First-principles data

With GGA-PBEsol, we obtain for the (001) surface of FeCo2 [C2/m] (11.9 Å film) a surface energy of 3.02 J/m2.
Calculations on the (001) monoclinic Ag4Cu surface [C2/c] (9.2 Å thick film) with EAM (force field) yield a surface energy of 0.98 J/m2.
Calculations on the (11-20) hexagonal CaZnGe surface [P6_3/mmc] (8.5 Å thick film) with GGA-PBEsol yield a surface energy of 1.14 J/m2.
With r²SCAN+SOC, we obtain for the (100) orthorhombic BaCaGe surface [Pnma] (12.7 Å thick film) (remark: doubtful: it includes the strain energy of another functional's geometry) a surface energy of 0.91 J/m2.
Calculations on the (001) monoclinic MnCoPt2Ni2 surface [P2/m] (6.3 Å thick film) with HISS (remark: doubtful: it includes the strain energy of another functional's geometry) yield a surface energy of 1.38 J/m2.
Calculations on the (001) surface of ThPt2 [I4/mmm] (14.3 Å film) with LDA (remark: doubtful: it includes the strain energy of another functional's geometry) yield a surface energy of 1.29 J/m2.
With SevenNet-0 (machine-learned potential), we obtain for the (110) surface of VPd2Cu [P4/mmm] (5.8 Å film) a surface energy of 1.57 J/m2.
Calculations on the (100) tetragonal Ti2RhSi2 surface [P4/mbm] (6.1 Å thick film) with MACE-MPA-0 (machine-learned potential) yield a surface energy of 2.15 J/m2.
With PET-OMat-S (machine-learned potential), we obtain for the (10-11) trigonal SrAg2Te2 surface [P-3m1] (10.6 Å thick film) a surface energy of 0.15 J/m2.
With LDA, we obtain for the (110) tetragonal Y2PdGa surface [P4/mmm] (12.4 Å thick film) (remark: doubtful: it includes the strain energy of another functional's geometry) a surface energy of 1.28 J/m2.
With r²SCAN, we obtain for the (010) surface of Ca2Cu2Ga [C2/c] (8.3 Å film) a surface energy of 0.92 J/m2.
Calculations on the (010) monoclinic Ti2WMoC4 surface [C2/m] (4.6 Å thick film) with GGA-PBEsol yield a surface energy of 3.40 J/m2.
With MACE-MPA-0 (machine-learned potential), we obtain for the (100) surface of SrIrSi [P4/nmm] (6.1 Å film) a surface energy of 1.00 J/m2.
Calculations on the (110) orthorhombic Rb2KOCl surface [Cmcm] (15.8 Å thick film) with optPBE-vdW (remark: doubtful: it includes the strain energy of another functional's geometry) yield a surface energy of 0.36 J/m2.
Calculations on the (10-11) rhombohedral W4Ni9 surface [R-3m] (7.9 Å thick film) with HSE06 (remark: doubtful: it includes the strain energy of another functional's geometry) yield a surface energy of 2.63 J/m2.
With r²SCAN, we obtain for the (11-20) surface of AuSb [R-3m] (8.2 Å film) a surface energy of 0.47 J/m2.